Calculated properties

SbGaO3 in P4mm was studied in LDA, where its mean electron effective mass equals 0.35 electron masses.